Simulation summary

formula  case  theory  remark  result
Si–O bond-breaking reaction of the SiO$_{2}$ model cluster Si(OSiH$_{3}$)(OH)F-OSiH$_{3}$ with HF and HCl in water  3 further explicit waters, etchant at 1 mol/L, its parts already together, associative path  ωB97M-V/C-PCM//B3LYP-D4  this method missed its lab check; in ωB97M-V/SMD it lies below a neighboring minimum, so is no barrier from that side  G$_{rel}$ of the 2nd TS (H transfer, 25 °C, reference: reactants at infinite separation) 44.4 kJ mol⁻¹
Ge(OH)F$_{2}$-GeH$_{3}$ + HO$_{2}$⁻ reaction (aqueous Ge-Ge oxidation, cluster model of Ge)  3 further explicit waters, etchant at 1 mol/L, multistep oxidation  ωB97M-V/C-PCM//B3LYP-D4  this method missed its lab check; probably too high, as this functional overestimates saddles with a long O-O bond  Gibbs energy of the second transition state relative to the separated reactants (Ge-O forms and O-O breaks, 25 °C) 20.9 kJ/mol